Computed values

Nb₅Mo₄Al [P4/mmm, no. 123], (101) face, 9.5 Å film
functional: r2SCAN
density of electronic states g(E) within roughly 0.2 eV on either side of the Fermi level: 0.926 states/eV per atom

SrMgZn₂Ge₂, (112̄0) surface slab, about 9 Å thick (on the ordered crystal's own axes), with In for the outermost Zn
functional: r2SCAN
remark: doubtful
density of electronic states g(E) within roughly 0.2 eV on either side of the Fermi level: 0.411 states/eV per atom